Computed values

Q: What does DFT-r2SCAN give for monoclinic Sc2CuAgSn2S6 in #8?
A: The softest optical mode frequency at q = 0 (negative if unstable) is 25.31 1/cm, the ε∞ (isotropic average) is 9.649 and the directionally averaged long-wavelength refractive index is 3.106.

Q: What does DFT-HSE06 give for tetragonal Cu4Sn in #87 ((001) in-plane biaxial strain of +1.6%, no out-of-plane cell relaxation)?
A: The softest optical mode frequency at q = 0 (negative if unstable) is 83.87 1/cm.

Task: estimate the PET-MAD-S 1.6 (machine-learned potential) result for V4GaSnC2 in P-6m2.
Answer: softest optical mode frequency at q = 0 (negative if unstable) 88.62 1/cm

Q: What does DFT-HSE06 give for WC-type RuB ((10-10) in-plane biaxial strain of +1%)?
A: The softest optical mode frequency at q = 0 (negative if unstable) is 525.2 1/cm.

Q: What does DFT-PBEsol give for tetragonal RbLiMoO4 in #82?
A: The softest optical mode frequency at q = 0 (negative if unstable) is 70.84 1/cm, the ε∞ (isotropic average) is 2.642, the directionally averaged long-wavelength refractive index is 1.625 and the refractive index difference ne − no is 0.008.

Q: What does AM05 give for TaNi in P4/mmm?
A: The softest optical mode frequency at q = 0 (negative if unstable) is 183.8 1/cm.

Task: estimate the HSE06+D3 result for orthorhombic SiSe2 in #72.
Answer: softest optical mode frequency at q = 0 (negative if unstable) 41.59 1/cm

Task: estimate the PET-OMat-S (machine-learned potential) result for LaCo4Al3 in R-3m (on the lattice of LaPt4Al3).
Answer: softest optical mode frequency at q = 0 (negative if unstable) 49.60 1/cm

Q: What does DFT-HSE06 give for monoclinic YHOSe in #11 ((001) in-plane biaxial strain of -1.5%)?
A: The softest optical mode frequency at q = 0 (negative if unstable) is 94.37 1/cm.

Task: estimate the DFT-r2SCAN result for Zn4Te3O in P-43m.
Answer: softest optical mode frequency at q = 0 (negative if unstable) 64.45 1/cm

Q: What does GFN1-xTB (tight binding) give for Si7C in Amm2?
A: The softest optical mode frequency at q = 0 (negative if unstable) is 69.94 1/cm.

Q: What does BLYP give for TaCo2Al in Fm-3m?
A: The softest optical mode frequency at q = 0 (negative if unstable) is 170.3 1/cm.

Q: What does DFT (LDA) give for tetragonal RbCl2F in #123 (uniaxial ε_[100] = +1%, ε⊥ = 0)?
A: The softest optical mode frequency at q = 0 (negative if unstable) is 47.89 1/cm.

Q: What does PET-OMAD-S (machine-learned potential) give for PbHg2ZnS4 in I-42m (on the lattice of CdHg2ZnS4)?
A: The softest optical mode frequency at q = 0 (negative if unstable) is -28.89 1/cm.

Task: estimate the DFT-PBEsol result for trigonal ZrPd2O6 in #162.
Answer: softest optical mode frequency at q = 0 (negative if unstable) 193.9 1/cm

Q: What does DFT-r2SCAN give for Mg2KInS4 in I-42m (on the lattice of Mg2AgInS4)?
A: The softest optical mode frequency at q = 0 (negative if unstable) is 43.48 1/cm, the ε∞ (isotropic average) is 3.996, the directionally averaged long-wavelength refractive index is 1.999 and the refractive index difference ne − no is 0.086.

Task: estimate the DFT-PBEsol result for monoclinic Ca2MoO5 in #5.
Answer: softest optical mode frequency at q = 0 (negative if unstable) 160.7 1/cm, ε∞ (isotropic average) 3.844 and directionally averaged long-wavelength refractive index 1.961

Q: What does DFT-PBEsol give for trigonal Cs2HfF6 in #164?
A: The softest optical mode frequency at q = 0 (negative if unstable) is 50.32 1/cm, the ε∞ (isotropic average) is 2.346, the directionally averaged long-wavelength refractive index is 1.532 and the refractive index difference ne − no is -0.026.

Q: What does DFT-PBEsol give for rhombohedral InAl3Sb2As2 in #160?
A: The softest optical mode frequency at q = 0 (negative if unstable) is 37.33 1/cm.

Q: What does PET-OMat-S (machine-learned potential) give for Pd2Cu3In3 in P-62m (on the lattice of Pd2Au3In3)?
A: The softest optical mode frequency at q = 0 (negative if unstable) is 48.23 1/cm.

Q: What does Stillinger-Weber (force field) give for rhombohedral Cd3Hg2Se5 in #160 ((10-10) in-plane biaxial strain of +0.5%)?
A: The softest optical mode frequency at q = 0 (negative if unstable) is 31.34 1/cm.

Q: What does DFT-r2SCAN give for orthorhombic SnSiGe2 in #26?
A: The softest optical mode frequency at q = 0 (negative if unstable) is 46.87 1/cm.

Q: What does DFT-r2SCAN give for tetragonal CaCu2SiO4 in #121?
A: The softest optical mode frequency at q = 0 (negative if unstable) is -50.03 1/cm.

Q: What does DFT-PBEsol give for trigonal MgZn5S3Se3 in #156?
A: The softest optical mode frequency at q = 0 (negative if unstable) is 32.22 1/cm, the ε∞ (isotropic average) is 6.353, the κ_lat ⊥ c at 300 K is 12.86 W/(m·K), the directionally averaged lattice thermal conductivity at 300 K without isotope scattering is 11.45 W/(m·K) and the directionally averaged long-wavelength refractive index is 2.520.

Q: What does rVV10 give for orthorhombic PbO in #62?
A: The softest optical mode frequency at q = 0 (negative if unstable) is 16.00 1/cm.

Task: estimate the DFT-r2SCAN result for NiAuIn2 in P4/mmm (at 10 GPa).
Answer: softest optical mode frequency at q = 0 (negative if unstable) 63.07 1/cm

Task: estimate the optB88-vdW result for TiRuNiAl in F-43m.
Answer: softest optical mode frequency at q = 0 (negative if unstable) 186.8 1/cm

Q: What does PET-MAD-S 1.6 (machine-learned potential) give for LaAgSi in I41md (-2.4% biaxial strain in the (001) plane)?
A: The softest optical mode frequency at q = 0 (negative if unstable) is 77.75 1/cm.

Task: estimate the DFT-HSE06 result for NiCuSn4 in P4/mmm.
Answer: softest optical mode frequency at q = 0 (negative if unstable) 64.66 1/cm

Q: What does DFT-r2SCAN give for LaZrBiO6 in P312?
A: The softest optical mode frequency at q = 0 (negative if unstable) is 79.57 1/cm, the ε∞ (isotropic average) is 4.440, the directionally averaged long-wavelength refractive index is 2.107 and the refractive index difference ne − no is -0.239.

Task: estimate the DFT-r2SCAN result for CaCu2 in Imma.
Answer: softest optical mode frequency at q = 0 (negative if unstable) 102.9 1/cm

Q: What does PET-MAD-S 1.6 (machine-learned potential) give for monoclinic MgZn3Hg2S5Se in #8?
A: The softest optical mode frequency at q = 0 (negative if unstable) is 14.70 1/cm.